- CoAu₂Ba₂O₂Se₂ (space group I4/mmm, no. 139): HSE (remark: doubtful: it relaxed to a cell whose proportions differ from the given one's by over 8%) magnetic moment per atom 0.33 μ_B/atom
- rhombohedral NiF3 (space group R-3c): HSE magnetic moment per atom 0.25 μ_B/atom
- 1T-MnSe₂ (space group P3̄m1, no. 164): optB86b-vdW magnetic moment per atom 0.90 μ_B/atom [lab value: MnSe2 (P-3m1): saturation moment per atom = 1.3 μB (monolayer, film, approximate, MBE-grown on GaSe-seeded GaAs)]
- CdCo3O4 (space group P-4m2): r²SCAN (remark: not the ground state) magnetic moment per atom 1.13 μ_B/atom
- NbRuCo2 (space group P4/mmm), on the lattice of VRuCo2: BEEF-vdW magnetic moment per atom 0.00 μ_B/atom
- ilmenite-type NiMnO₃, (0001) biaxial strain, ε = -3%: r²SCAN+rVV10 magnetic moment per atom 0.20 μ_B/atom [lab value: unstrained NiMnO3 (R-3): saturation moment per atom = 0.152 μB (0 K)]
- Cr3Si (space group Fm-3m): r²SCAN-L (remark: doubtful) magnetic moment per atom 0.50 μ_B/atom
- vanadium nickel carbide (VNiC) (space group P6̄2m, no. 189), lattice parameters set to TiNiC values: LDA (VWN) magnetic moment per atom 0.00 μ_B/atom
- Fe4Co5 (space group I4/mmm), on the lattice of Fe4Pd5: HISS (remark: doubtful: it relaxed to a cell whose proportions differ from the given one's by over 8%) magnetic moment per atom 2.58 μ_B/atom
- barium cobalt copper oxide (BaCoCu₂O₄) (space group P4/mmm, no. 123): GGA-PBEsol magnetic moment per atom 0.22 μ_B/atom
- Ta3Cr (space group P4/mmm), on the lattice of Ta3W: PBEsol+SOC magnetic moment per atom 0.00 μ_B/atom
- cesium vanadium iodide (CsVI₃) (space group P6₃/mmc, no. 194): SCAN+rVV10 (remark: not the ground state) magnetic moment per atom 0.60 μ_B/atom
- ReNbS₃Se (space group P3m1, no. 156): rVV10 magnetic moment per atom 0.06 μ_B/atom
- intermetallic Ni₅Ag (space group P4/mmm, no. 123), lattice parameters set to Pd₅Ag values: r²SCAN (remark: doubtful: a control may not isolate what it is meant to, or may not be quite as described) magnetic moment per atom 0.64 μ_B/atom
- Sb2CrO2Se3 (space group I4/mmm): BEEF-vdW magnetic moment per atom 0.34 μ_B/atom
- intermetallic FeRh₂In (space group P4/mmm, no. 123), P = 9 GPa: SCAN magnetic moment per atom 1.14 μ_B/atom
- WMoSc₂Mg₂O₈ (space group C2/m, no. 12), +1.5% uniaxial deformation along [010], cell otherwise fixed: GGA-PBEsol (remark: not the ground state) magnetic moment per atom 0.00 μ_B/atom
- intermetallic Ni₅Cu (space group P4/mmm, no. 123), lattice parameters set to Ni₅Ag values: r²SCAN magnetic moment per atom 0.61 μ_B/atom
- SnEuSeTe (space group R3̄m, no. 166): GGA-PBEsol magnetic moment per atom 1.75 μ_B/atom
- ruthenium tantalum oxide (RuTaO₄) (space group I4₁md, no. 109): HSE magnetic moment per atom 0.17 μ_B/atom
- barium cobalt copper oxide (Ba₄CoCuO₆) (space group C2/m, no. 12): DFT-LDA magnetic moment per atom 0.17 μ_B/atom
- chromium carbide (CrC) (space group Fm3̄m, no. 225): HISS magnetic moment per atom 1.01 μ_B/atom
- yttrium manganese gallium carbide (YMn₂Ga₂C) (space group P4/mmm, no. 123), ε_[100] = -1%, uniaxial: r²SCAN magnetic moment per atom 0.89 μ_B/atom
- Fe₂Sr₂OSe₂F₂ (space group I4/mmm, no. 139): OFR2 magnetic moment per atom 0.87 μ_B/atom